crystal  symmetry  case  functional  result
Pt$_{4}$ZnGa$_{3}$Ge$_{4}$  P$\bar{4}$3m, No. 215  -  optB86b-vdW  density of electronic states g(E) within roughly 0.4 eV on either side of the Fermi level 0.324 states/eV per atom
Sc6SiGeC2  Fm-3m  -1.6% biaxial strain in the (001) plane  DFT (r2SCAN)  V/N 17 Å3/atom